First-principles data

formula; system; theory; remark; result
bare anatase TiO₂ (101) slab; "etch step *TiCl + HCl(g) → *TiCl-Cl + H (on 1 O) (HCl splitting its H-Cl bond; once the site has reacted with 1 HCl), 1.16 nm² cell"; RPBE//r2SCAN+rVV10; "not checked against measurements; a higher saddle may lie on the way; other bonds change too; the product isn't quite the equation's; the saddle covers only a later part of the step; the saddle covers only part of the step"; energy barrier for the back reaction 0.46 eV
α-cristobalite SiO2(101) with 4.9 single silanols per nm²; "reaction Ge-O-H* + HfCl4 → Ge-O-HfCl3* + HCl (next cycle's ligand exchange; following O-H* + GeCl4 → O-GeCl3* + HCl and then O-GeCl3* + H2O → O-GeCl2(OH)* + HCl and then O-GeCl2(OH)* + H2O → O-GeCl(OH)2* + HCl and then O-GeCl(OH)2* + H2O → O-Ge(OH)3* + HCl; the grafted Ge is bonded to one O of the surface), 1.63 nm² cell"; r2SCAN+rVV10; -; "d(H–Cl) at the TS (bond formed) 1.39 Å; d(Hf–O) at the TS (bond formed) 2.05 Å; TS bond length of the O–H bond that is cleaved 1.53 Å; TS bond length of the Hf–Cl bond that is cleaved 2.69 Å; lower bound on the imaginary mode frequency at the first-order saddle point 388 cm⁻¹"
Si(100)-2×1:H, with a single H on every dimer atom; reaction Si-H* + MoOF4 → Si-F* + MoHOF3, 1.18 nm² cell, gas at 10 Pa; transition-state theory on HSE06-D3(BJ)//r2SCAN+rVV10; not checked against measurements; "E_a for desorption of the gaseous product (Arrhenius, 250 °C) 0.42 eV; common logarithm of k_des in s⁻¹ for the volatile product at 250 °C 12.8"
asymmetric 44.4° grain boundary (1 -11 5)/(-1 -1 1) (Σ21) in CsCl-type RhAl; -; r2SCAN + Landauer transport; "this method missed its lab check on pure metals' clean boundaries; may not be converged"; "specific resistance 3.55 fΩ m²; mean probability of electron backscattering into the (1 1̄1 5) grain for incidence from that grain 61.3 %; mean probability of electron backscattering into the (1̄ 1̄ 1) grain for incidence from that grain 59.3 %; Landauer G/A 0.1698 ×10¹⁵ S/m²"
the gas-phase dissociative electron attachment e⁻ + GaCl3(PMe3) → GaCl2(PMe3) + Cl⁻; -; PBE0-D3(BJ)//ωB97X-D3(BJ); not checked against measurements; E_th (thermochemical, 0 K) 0.91 eV
Nb–F bond scission of NbF* to Nb* + F* over the Si termination of NbSi₂(101̄2); -; rev-vdW-DF2; "this method puts whole depositions too far uphill; the surface itself rearranges"; reaction energy with each species adsorbed separately 0.86 eV
a-Al₃O₃N; reaction Al-N + H2O → Al-OH + H-N of one molecule with one Al-N bond, at one 1.87 Å bond picked for a low transition state, with the attacked Al bonded to 3 O and 1 N, and the leaving N to 4 Al at angles of 87°, 116° and 129° to the bond; transition-state theory on r2SCAN+rVV10; "not checked against measurements; a learned potential made the glass; other bonds change too; may be several orders of magnitude too high; the search is unsure in glasses with a metal; includes the molecule's move from another atom, where it may react more easily; rough, as the saddle's unstable mode wasn't resolved; the attacked bond doesn't fully break; no tunnelling or back reaction"; lg k at 25 °C (rate constant k in s⁻¹, reactant molecule already beside the bond) 6.0
bare Ru(0001); "reaction [C2H3O2]* + HfCl4 → Cl* + [C2H3O2]HfCl3* at a full inhibitor layer of acetic acid (bound by AcOH → C2H3O2* + ½ H2; 7.6 per nm²), 1.57 nm² cell"; rev-vdW-DF2//r2SCAN+rVV10; not checked against measurements; "E_TS relative to the separated reactants 1.30 eV; reaction barrier from the adsorbed state 1.61 eV"
aqueous [Ti(C₈H₅O₄)(OH)₃(H₂O)₂] complex; "distorted octahedral, singlet, ligand bound by 1 carboxyl O, protonated at carboxyl O; ligand, in any protonation state: phthalate"; ωB97M-V/SMD//B3LYP-D4 with no outer waters; -; "WBI(Ti–O_carboxyl) 0.40; minimum titanium–hydroxide Wiberg bond index 0.93; largest Wiberg index between titanium and any coordinated OH⁻ 1.08; smallest Ti–O(water) Wiberg bond index (WBI) 0.24; maximum titanium–water bond order (Wiberg) 0.25"
gaseous Ti(C5Me5)⁻; triplet, anion of: (pentamethylcyclopentadienyl)titanium; ωB97M-V//ωB97X-D3(BJ); "the singlet is spin-contaminated, so the true gap is probably about twice this; a ground state's spin is unsure"; singlet energy relative to the triplet (without ZPE) 0.37 eV
intermediate minimum on the potential energy surface for the gas-phase ligand exchange TaCl₅ + Al(C₂H₅)₃ → Ta(C₂H₅)Cl₄ + Al(C₂H₅)₂Cl; singlet, with both the old and the new bonds; ωB97X-D3(BJ); -; "scissile Ta–Cl bond distance 2.52 Å; Mayer bond order of the reaction's scissile Ta–Cl bond 0.61; scissile Al–C bond distance 2.14 Å; Mayer bond order of the reaction's scissile Al–C bond 0.49; Ta–C distance (bond formed in the reaction) 2.38 Å; Ta-C Mayer bond order (bond formed by the reaction) 0.63"
O₂ adsorbate on a hydroxylated In₂O₃(111) surface (bixbyite structure) with a bridging OH coverage of 3.4 per nm²; coverage 0.56 per nm², intact; r2SCAN+rVV10; -; "net Bader charge of the adsorbate -0.03 e; change in vacuum level on adsorption -0.04 eV; magnitude of the net Hirshfeld spin moment on the adsorbate 1.95 Bohr magnetons"